DFT results

## CsAsCl$_6$ (R$\bar{3}$m, No. 166)
PET-MAD-S 1.6 (machine-learned potential) results
lowest zone-centre optic mode frequency (negative when imaginary): 23.10 cm-1

## Sn$_2$W$_2$S$_3$Se$_5$ (P3m1, No. 156)
sX-LDA results
calculated bandgap: 0.00 eV

## FeB-type ZrGe, P = 2 GPa
DFT (r2SCAN) results
unit-cell edge length a: 7.062 angstrom
unit-cell parameter b: 3.894 angstrom
length of lattice vector c: 5.387 angstrom
crystal density: 7.347 g/cm3
average nearest-neighbor distance: 2.683 angstrom
shortest Ge nearest-neighbour distance: 2.631 angstrom

## wadsleyite (Mg$_2$SiO$_4$)
DFT (r2SCAN) results
formation energy from the elements: -3.09 eV per atom
expt.: formation enthalpy = -2142 kJ/mol (β, 298 K, assessed from calorimetry and phase equilibria)

## Co$_2$AuCu$_2$In (P3m1, No. 156)
WC results
magnetic moment per atom: 0.36 Bohr magnetons per atom

## Sc$_3$Sn (Pm$\bar{3}$m, No. 221)
vdW-DF-C09 results
DOS within ~0.2 eV of E$_F$: 1.951 states/eV per atom
average Fermi velocity: 1.970 10⁵ m/s

## K$_2$CuAuCl$_6$ (I4/mmm, No. 139), (001)-plane biaxial strain: +1.5%
hybrid DFT (HSE06) results
calculated bandgap: 1.31 eV

## V$_5$Ni (P6$_3$/mmc, No. 194), same cell size and shape as Ta$_5$Ni
DFT-PBEsol results
magnetic moment per atom: 0.07 Bohr magnetons per atom